DFT results

## hcp Co (#194), at 6 GPa
r2SCAN results
net magnetic moment μ: 1.70 μB per atom
experimental value: Co (P63/mmc) at ambient pressure: saturation moment per atom = 1.7 μB (bulk)